Simulation summary

At the r²SCAN+rVV10 with HSE06 band edges level, a marcasite-type NiSb2(101)/zinc-blende AlSb(100) stack, coincidence cell 2 (remark: this method failed a lab check: a barrier's change between two metals on one substrate) shows a Schottky barrier to the conduction band of 1.05 eV and a Schottky barrier to the valence band of 0.508 eV.

At the r²SCAN with HSE06 band edges level, a film of Zr on Ge(001) shows a Schottky barrier to the conduction band of 0.287 eV and a Schottky barrier to the valence band of 0.366 eV.

At the r²SCAN+rVV10 with HSE06 band edges level, a rutile IrO2(100)/zinc-blende BeTe(110) stack (remark: this method failed a lab check: a barrier's change between two metals on one substrate) shows a Schottky barrier to the conduction band of 1.58 eV and a Schottky barrier to the valence band of 0.803 eV.

At the r²SCAN with HSE06 band edges level, a film of TaC on GaP(110) (remark: this method failed a lab check: a barrier's change between two contacts on one III–V crystal; this method failed a lab check: a barrier's change between two nitrides or other such compounds on Si or Ge) shows a Schottky barrier to the conduction band of 0.829 eV and a Schottky barrier to the valence band of 1.40 eV.